Calculated properties

Q: What does r2SCAN on HSE06 geometries give for a defect pair of a substitutional Au dopant and a substitutional Sb dopant in silicon (charge +1, spin 1/2, about Cs symmetry, nucleus: Si with 4 Si at 2.35 to 2.37 Å, 7.81 Å from the atom with the most spin, mean of 2 alike) (remark: the ground state is unsure; the isotropic part lacks core polarization)?
A: The ²⁹Si Fermi contact term is -11.6 MHz and the anisotropic part b of the silicon-29 hyperfine interaction (where A∥ = a + 2b) is -2.31 MHz.

Q: What does ωB97X-D3(BJ) give for the gas-phase ligand-exchange reaction GaF3 + SiH(CH3)3 → GaHF2 + SiF(CH3)3?
A: The S(products) − S(reactants) at 298 K and 1 bar is 6.3 J/(mol K) and the ZPE correction to ΔH_rxn is -2.5 kJ/mol.

Q: What does binary-encounter-Bethe (BEB) theory on G0W0 levels//ωB97X-D3(BJ) give for gaseous SbMe2(NHMe) (name: dimethyl(methylamido)antimony) (remark: not checked against measurements)?
A: The ionization rate constant K_iz for Maxwellian electrons at T_e = 2 eV is 7.2e-16 m³/s, the ionization rate constant K_iz for Maxwellian electrons at T_e = 3 eV is 4.9e-15 m³/s, the ionization rate constant K_iz for Maxwellian electrons at T_e = 5 eV is 2.8e-14 m³/s and the ionization rate constant K_iz for Maxwellian electrons at T_e = 10 eV is 1.3e-13 m³/s.

Q: What does rev-vdW-DF2 give for the reaction 3/2 [RhCl(CO)2]2(g) + 8 SiH2I2(g) → Rh3Si4(s) + 4 SiI4(g) + 6 CO(g) + 13/2 H2(g) + 3 HCl(g) (remark: this method missed its lab check, putting depositions too far uphill)?
A: The electronic energy change of the reaction, ΔE is -0.64 eV, the reaction free energy at 200 °C with each gas at 1 bar is -6.42 eV, the reaction free energy at 300 °C with each gas at 1 bar is -7.50 eV and the reaction free energy at 400 °C with each gas at 1 bar is -8.58 eV.

Q: What does DFT-r2SCAN give for a defect pair of C substituting for N and Sc substituting for Al in aluminum nitride (charge +3, C1 symmetry, local vibrational mode: the only one, mainly a stretch of N-C)?
A: The mode kinetic energy fraction on the defect C is 0.56, the fractional contribution to the kinetic energy of the mode from one nitrogen atom located 1.38 Å from the defect carbon is 0.41 and the polar angle θ of the displacement relative to c (defect C) is 32 °.

Task: estimate the RPBE//rev-vdW-DF2 result for the reaction Si2H6* → SiH3SiH2* + H* on Mo(321) precovered with 5.4 Si per nm² (1.11 nm² cell) (remark: not checked against measurements; an adsorbate has partly split; it may split as it lands; a bond is so stretched that an adsorbate may be little more than its pieces).
Answer: ΔE of reaction with adsorbates at infinite separation -0.69 eV

Q: What does r2SCAN on r2SCAN+rVV10 geometries give for a surface Cu atom (bonded to H and 8 Cu, and to Si of the adsorbate; 0.1 Å above the adsorbate-free surface's top heavy atom) beside reacted SiH2Cl2 (split into ClH2Si (on Cu) and Cl (on Cu)) on adsorbate-free Cu (100) facet (adsorbed at an areal density of 0.99/nm²) (remark: other products may be lower)?
A: The Q_Bader of Cu (ground state) is 0.06 e and the final-state partial charge on Cu from Bader analysis, including the charge of the core hole is 0.56 e.

Task: estimate the PBEsol on HSE06 geometries result for Mo substituting for Ti in rutile (titanium dioxide) (charge -1, spin 3/2, about D2h symmetry).
Answer: summed spin population Σρ(Mo) 1.78 electrons, summed spin population Σρ(O) 0.41 electrons and summed spin population Σρ(Ti) 0.81 electrons

Task: estimate the RPBE on rescaled PBEsol geometries result for a free-standing 2.2 nm thick (111) film of Ni (space group Fm-3m) (11 atomic layers) (remark: not checked against measurements).
Answer: energy ΔE above the bulk crystalline phase (T = 0 K) 0.104 eV atom⁻¹ and energy relative to bulk, normalised to the nominal surface area (T = 0 K) 1.68 J m-2

Q: What does HSE06 (partly with r2SCAN force constants) + T-matrix give for Sn substituting for Mg in magnesium oxide (electrically neutral) (remark: not checked against measurements)?
A: The minimum resonant phonon-scattering frequency, sharp or broad, from the phase shifts δ(ω) is 3.8 THz.

Q: What does DD-r2SCAN give for a vacancy on the O sublattice in rhombohedral perovskite LAO (spin magnetic moments of 1 and 0 μB in charge states +1 and 0, respectively) (remark: such values missed their lab check)?
A: The Franck–Condon shift d_FC in charge state +1, from the geometry of charge state 0 is 1.09 eV, the electron–phonon coupling strength (Huang–Rhys factor) in charge state +1, from the geometry of charge state 0 is 23, the ħΩ (charge +1, +1/0 configuration coordinate) is 40 meV, the Franck–Condon shift d_FC in charge state 0, from the geometry of charge state +1 is 1.03 eV, the electron–phonon coupling strength (Huang–Rhys factor) in charge state 0, from the geometry of charge state +1 is 22 and the ħΩ (charge 0, +1/0 configuration coordinate) is 40 meV.

Task: estimate the DFT-r2SCAN result for an O atom (bonded to 3 In and 1 Ga; 3.93 Å from the defect) at interstitial H (charge +1; as a hydroxyl; nearest metals In at 2.5 Å, Ga at 2.5 Å, Ga at 2.7 Å, Ga at 3.1 Å and Ga at 3.1 Å) in amorphous InGaO_x (In/Ga = 1/1) (remark: such values missed their lab check; a learned potential made the glass; includes a lasting rearrangement of the glass).
Answer: C_Q(¹⁷O) -1.73 MHz and asymmetry parameter η of the electric field gradient tensor 0.26

Task: estimate the TASK result for interstitial oxygen near the interfaces of SiO2 with the two polar faces of GaN (5.1 Å into the GaN from interface 2, the N face, (000-1), of GaN against SiO2, bonded to 4 Ga at charge +2, bonded to 3 Ga at charge -2) (remark: one site in one model; shallow levels aren't counted; includes a wider rearrangement of the stack; the defect moves or rebonds away from this site).
Answer: preferred charge state in the p-type limit (Fermi level at the GaN VBM) 2 e and stable charge state for the Fermi level at the GaN conduction band minimum -2 e

Task: estimate the HSE06 ΔSCF on r2SCAN+rVV10 geometries result for a C atom (in C4H9Si; bonded to 3 H and Si) of reacted SiMe4 (split into C4H9Si (on Si) and 3 × H (on N)) on pristine (0001) facet of β-phase Si3N4 (adsorbed at an areal density of 0.67/nm²) (remark: its lab check passed, but had no case like this; the surface is metastable, as it has a lower form; other products may be lower).
Answer: C 1s binding energy (referenced to the vacuum level of the adsorbate-free surface, calibrated to one measured line) 289.83 eV

Task: estimate the HSE06 ΔSCF on r2SCAN geometries result for the nearest metal to an H on metal at an O vacancy holding two H (charge 0) in amorphous In-Zn oxide (In:Zn = 1:5) (remark: not checked against measurements; a learned potential made the glass).
Answer: avg. ΔBE(Zn 2p) (10 Zn sites, vs. mean Zn BE of the defect-free film) 0.25 eV, minimum Zn 2p core-level binding-energy shift over 10 Zn sites (relative to the Zn mean in the defect-free film) -0.23 eV, highest Zn 2p core-level shift among 10 Zn sites, relative to the mean Zn 2p binding energy of the defect-free film 0.99 eV and 1σ spread of the Zn 2p core-level binding-energy shift over 10 sites where that atom is Zn 0.36 eV

Q: What does DFT-PBEsol give for diffusion of the pair of substitutional Pd and a vacancy on Ni sites along the Σ5 (310)[001] symmetric tilt grain boundary in CsCl-type NiAl (remark: not checked against measurements; a lower path may exist)?
A: The migration energy along [001] is 1.87 eV.

Q: What does r2SCAN+rVV10 give for the short-circuited Ir/PbTiO3/Ir heterostructure (tetragonal P4mm film, all layers (001)-oriented) (16 cation planes thick, ending in TiO2 below and PbO above, fcc Ir strained to fit the film, abrupt single-domain model, polarized away from the top interface, planes counted from the interface that the polarization points away from) (remark: not checked against measurements)?
A: The average Bader charge of the cations in cation plane 7 is 1.43 e, the average Bader charge of the cations in cation plane 8 is 2.30 e, the average Bader charge of the cations in cation plane 9 is 1.43 e, the average Bader charge of the cations in cation plane 10 is 2.30 e, the average Bader charge of the cations in cation plane 11 is 1.43 e and the average Bader charge of the cations in cation plane 12 is 2.30 e.

Q: What does r2SCAN on HSE06 geometries give for a defect pair of Nb substituting for Zr and an interstitial F atom in m-zirconium dioxide (charge +1, spin 1/2, about C1 symmetry, nucleus: Zr with 7 O at 2.05 to 2.28 Å, 4.27 Å from the atom with the most spin) (remark: a lower, rearranged state exists; the isotropic part lacks core polarization; in a test radical the isotropic part was over 25% off the all-electron value)?
A: The ⁹¹Zr anisotropic hyperfine coupling constant b (A∥ = a + 2b) is -2.88 MHz.

Task: estimate the B3LYP-D4/C-PCM result for Si–Si bond rupture in aqueous medium with NH2O⁻ as the etching species (silicon represented by the cluster SiHF2–SiH3) (3 additional explicit water molecules, 1 M etchant, associative mechanism) (remark: this method missed its lab check).
Answer: ΔG at 25 °C from the lower to the upper of the two points defining the ωB97M-V barrier 54.7 kJ/mol

Task: estimate the DFT-PBEsol result for the band of the skeletal bend at N bonded to two C and Hf (mixed with the skeletal bend at Hf bonded to three N and Si; torsion of CH3 bonded to N; 2 modes per cell) at the reacting site after the step Si-H* + Hf(NMe2)4 → Si-Hf(NMe2)3* + HNMe2 on 4H-SiC(0001), with one H on each top Si atom (1.0 nm² cell) (remark: the product may have lower forms; less sure, as it couples to atoms that were held).
Answer: harmonic vibrational frequency (intensity-weighted average) 285 1/cm

Q: What does HSE06 on r2SCAN geometries give for an O atom (bonded to 1 In and 3 Zn at 1.91 to 2.38 Å) in amorphous InZnO_x (In/Zn = 1/2) (quenched sample no. 4, free of defects) (remark: such values missed their lab check; a learned potential made the glass; the sign means little, as η is near 1)?
A: The C_Q(¹⁷O) is 2.60 MHz.

Task: estimate the r2SCAN on r2SCAN+rVV10 geometries result for a freestanding (110)-oriented tetragonal Hf0.5Zr0.5O2 (P42/nmc) thin film with a thickness of 6 cation layers (indexed using lattice parameters 3.6, 3.6 and 5.2 Å, alternating planes of hafnium and zirconium, uptake of 2 NH3 per 26 Å² cell on each face) (remark: not checked against measurements; the bare film is only metastable; it may have no barrier to the lower form; only metastable).
Answer: total-energy change on adsorption per NH3 added to the pristine slab (negative if stabilizing) -0.800 eV

Q: What does ωB97M-V//r2SCAN+rVV10 give for the reaction H2O(g) + CH3* → OH* + CH4(g) (exchange with a surface group; the molecule's H atom bonds to the surface group's C atom, and the rest of the molecule stays on the surface) at a surface In atom on otherwise H-covered InN(0001) (H on three top atoms in four, a neighbouring In bears H, 1.30 nm² cell) (remark: not checked against measurements)?
A: The activation energy from the adsorbed state is 0.93 eV, the energy of the transition state above the separated reactants is -0.23 eV and the reverse reaction barrier relative to the adsorbed product state is 0.66 eV.

Task: estimate the optB86b-vdW result for a bilayer of H-MoSTe (Te-Mo-S from the bottom) on H-MoSTe (S-Mo-Te from the bottom) in AbA BaB stacking (sites lettered from the bottom, anions in capitals) (remark: not checked against measurements; sensitive to the choice of valence shells).
Answer: interlayer distance between facing atomic planes 3.493 Å

Task: estimate the DFT-r2SCAN result for a free-standing (110) nanofilm (thickness 0.62 nm) of cobalt monosilicide (space group P213) (12-layer slab, both surfaces Si-terminated, cut 0.58 Å above the underlying Co/Si layer, 3.7 O atoms/nm² ordered on the upper surface only, T = 300 K, transport along [1-10]) (remark: not checked against measurements; magnetic here, unlike the bulk, perhaps spuriously; functionals differ widely on its moments).
Answer: width-normalised Sharvin conductance G_Sh/W 1.00 G₀/nm, ballistic electrical conductance divided by cross-section area 0.125 ×10¹⁵ S/m², specific ballistic conductance (G/A) divided by its bulk value 1.90, bulk-normalized conductivity (CRTA, same τ as bulk) 3.26, ratio of majority-spin to total ballistic conductance 100 % and ballistic conductance normalised by that of the bare film for the same transport direction 0.774

Task: estimate the ωB97M-V/SMD//B3LYP-D4 result for the breaking of the W-O bond in a cluster model of WO3, WO2(OH)-OWO2OH, on reaction with H3PO4 in the aqueous phase (with 2 extra explicit water molecules and 1 M etchant, route where the new group first attaches to the metal) (remark: this method missed its lab check; the metal has fewer neighbors than in many solids, so may react far more easily than its film; the metal may hold too few waters; ωB97M-V's barriers on metals are below measured ones; forms with a further bridge, which can be much lower, were left out).
Answer: maximum Gibbs energy rise from the reactants or any on- or off-path minimum to a later transition state at 25 °C 36.5 kJ/mol and base-10 logarithm of the per-bond Eyring rate in s⁻¹ at 25 °C and an etchant concentration of 1 mol L⁻¹ 6.4

Q: What does PBEsol (partly with r2SCAN force constants) + T-matrix and Boltzmann transport give for an interstitial Na atom in cubic diamond (carbon) (defect charge -1, carrier-phonon scattering not included) (remark: the same calculation in r2SCAN missed its lab check on dopants that give free carriers; from a small supercell, whose images affect the defect strongly)?
A: The defect concentration n_d that lowers κ_L by 10% at 300 K is 1.1e+18 cm⁻³ and the defect concentration n_d that lowers κ_L by 50% at 300 K is 1.4e+19 cm⁻³.

Q: What does DFT-r2SCAN give for a defect pair of a substitutional C dopant and a substitutional S dopant in germanium (at the measured lattice, charge +1, C3v symmetry, atom: the defect's C, with 3 Ge as neighbours)?
A: The single-atom spring constant k_max along the stiffest direction with all other atoms clamped is 15.8 eV/Å², the on-site force constant along the intermediate principal axis (all other atoms fixed) is 15.8 eV/Å² and the self-force constant along the softest principal axis with the rest of the lattice frozen is 4.27 eV/Å².

Task: estimate the LAK on r2SCAN geometries result for an O atom (bonded to 3 Ga; 2.92 Å from the defect) at interstitial H (charge +1; as a hydroxyl; nearest metals Ga at 2.6 Å, Ga at 2.6 Å, Ga at 2.7 Å, Ga at 3.1 Å and In at 3.3 Å) in amorphous InGaO_x (In/Ga = 1/2) (remark: such values missed their lab check; a learned potential made the glass; includes a lasting rearrangement of the glass).
Answer: C_Q(¹⁷O) 4.87 MHz

Task: estimate the harmonic transition-state theory on r2SCAN+rVV10//rev-vdW-DF2 result for the step NH3* + Br* -> NH2* + HBr* over Sc/Si-terminated ScSi(010), axes c < a < b (remark: the same calculation in rev-vdW-DF2 missed its lab check on barriers).
Answer: log10(k_rev/s⁻¹) at 300 °C, per site at unit coverages 7.2

Task: estimate the ωB97X-V result for the reactant complex of the gas-phase silylation ReCl5 + Si2H6 → Re(SiH3)Cl4 + SiH3Cl (triplet).
Answer: bond length d_Re–H of the additional bond between the two reacting species 1.96 Å, MBO of the extra Re–H bond between the two reactants 0.29, net Hirshfeld charge on the first reactant moiety -0.11 e and net unpaired spin population on the atoms from the first reactant 2.00

Q: What does ωB97X-D3(BJ) give for the gas-phase pre-insertion complex of Ta(CH3)3Cl2 and SiCl2 leading to Ta(SiCl2CH3)(CH3)2Cl2 (2S+1 = 1)?
A: The Ta–C distance (bond broken in the reaction) is 2.15 Å, the MBO of the Ta–C bond that breaks in the reaction is 1.14, the Ta–Si separation for the bond created by the reaction is 3.68 Å, the Mayer bond order of the new Ta–Si bond made by the reaction is 0.02, the Si–C separation for the bond created by the reaction is 3.61 Å and the Mayer bond order of the new Si–C bond made by the reaction is 0.00.